compound & space group & functional & result \\
\hline
W3Mo8 & C2/m & DFT (r2SCAN) & 5d orbital population per W atom (occupied states) 4.8; normalized first moment of the occupied W 5d projected density of states about E$_F$ -3.11 eV; 4d orbital population per Mo atom (occupied states) 5.2; normalized first moment of the occupied Mo 4d projected density of states about E$_F$ -3.04 eV \\
Pd$_2$PtSi & Fmmm & DFT (r2SCAN) & unscreened Drude plasma frequency ħω_p 2.93 eV; lowest of the three principal unscreened plasma energies 2.69 eV; −ε$_1$/ε$_2$ at 633 nm 0.06; α$_s$ (opaque sample) 41 %; T$_{vis}$ of a 10 nm film 18 %; width of the hyperbolic region 0.00 eV \\
LiBiI$_4$ & P2/m & r2SCAN+rVV10 & mean atoms-in-molecules (AIM) basin volume for Li 4.2 Å³; mean atoms-in-molecules (AIM) basin volume for Bi 24.2 Å³; mean atoms-in-molecules (AIM) basin volume for I 48.7 Å³ \\
SrAu$_6$Al$_3$ & P1 & DFT (r2SCAN) & Fermi-level density of states 0.30 per eV per atom \\
Zr$_2$Ti$_3$Ir & R$\bar{3}$m & DFT (r2SCAN) & lightness (L*) 81; a* value 0.00; yellowness (b*) 4; C* 4 \\
Ti4GaGe7 & I-4m2 & DFT (r2SCAN) & 3d orbital population per Ti atom (occupied states) 3.1; normalized first moment of the occupied Ti 3d projected density of states about E$_F$ -2.01 eV; 4s orbital population per Ga atom (occupied states) 1.1; normalized first moment of the occupied Ga 4s projected density of states about E$_F$ -6.74 eV; 4p orbital population per Ga atom (occupied states) 2.2; normalized first moment of the occupied Ga 4p projected density of states about E$_F$ -4.46 eV \\
Y5AgGa4 & P4/mmm & DFT (r2SCAN) & mean atoms-in-molecules (AIM) basin volume for Y 17.2 Å³; mean atoms-in-molecules (AIM) basin volume for Ag 29.4 Å³; mean atoms-in-molecules (AIM) basin volume for Ga 28.4 Å³ \\
Zn$_3$TeO$_6$ & C2/c & DFT (r2SCAN) & valence-band separation E$_{v1}$ − E$_{v2}$ 0.01 eV \\